Calculated properties

At the r2SCAN + transition-state theory with r2SCAN vibrations level, Al6Re in No. 63 (Al-rich by 0.2 at.%) (remark: this method missed its lab check on diffusion in compounds; a lower path may exist; may not be converged with the cell's size) shows an activation energy for net-transport (non-tracer) diffusion of whole formula units along the a axis at 300 °C of 4.24 eV, a log10 of the mass-transport (not tracer) diffusion coefficient of whole formula units in cm²/s at 100 °C along the a axis of -58.7, a log10 of the mass-transport (not tracer) diffusion coefficient of whole formula units in cm²/s at 300 °C along the a axis of -38.7, a log10 of the mass-transport (not tracer) diffusion coefficient of whole formula units in cm²/s at 400 °C along the a axis of -33.1, a pre-exponential factor of the net-transport (non-tracer) diffusion coefficient of whole formula units along the a axis of 0.04 cm²/s and an activation volume of the non-tracer, net-transport diffusivity of entire formula units in the [100] direction of 0.46 atomic volumes.